First-principles data

[DFT-r2SCAN] Ba3Rh2Bi4 (space group I212121, #24), spin-unpolarized: average volume per atom = 33.0 Å³ per atom
[DFT-r2SCAN] YRuBO5 (space group P-1): shear modulus G = 89 GPa, Young's modulus = 228 GPa
[DFT-r2SCAN] Sn6Ge (space group P21, #4): density = 5.58 g/cm³, energy relative to the most stable decomposition products = 32 meV per atom, cohesive energy = 3.32 eV/atom, D(E_F) = 0.01 per eV per atom
[r2SCAN+rVV10] YCuAlP (space group P-4m2): E_form = -1.02 eV/atom
[DFT-r2SCAN] RuO(PO4) (space group C2/c, #15): B_0 = 92 GPa
[r2SCAN+U] Ni3Fe2SnO8 (space group P2/m, #10): density = 5.76 g/cm³
[r2SCAN+U+rVV10] CuZn9O10 (space group P1): computed energy gap = 1.12 eV
[DFT-r2SCAN] Sr3MgGeP4 (space group P212121, #19): magnetic moment = 0.00 μB per atom
[DFT-r2SCAN] Sr3Ni8B8 (space group C2/m, #12): shear modulus G = 49 GPa, Young's modulus = 129 GPa
[DFT-r2SCAN] LaGa3O3 (space group Pmma, #51): magnetic moment = 0.00 μB per atom
[DFT-r2SCAN] BeB2C2 (space group Cc): shear modulus G = 144 GPa, Young's modulus = 343 GPa
[r2SCAN+rVV10] Ni2Au2Se5 (space group P21/m, #11): average volume per atom = 20.8 Å³ per atom
[r2SCAN+D4] LiAg3Se2 (space group P-3m1, #164): magnetic moment = 0.00 μB per atom
[DFT-r2SCAN] BaSr2MnPHF4 (space group R3m, #160): E_form = -2.85 eV/atom
[DFT-r2SCAN] Ni2Pd2Cu (space group I4/mmm, #139): density = 10.39 g/cm³, cohesive energy = 4.30 eV/atom, D(E_F) = 0.646 per eV per atom
[DFT-r2SCAN] MgF2 (space group I-42d, #122): E_form = -3.59 eV/atom; vs measured: MgF2 (rutile, P42/mnm): formation enthalpy -1124 kJ/mol, or -3.883 eV/atom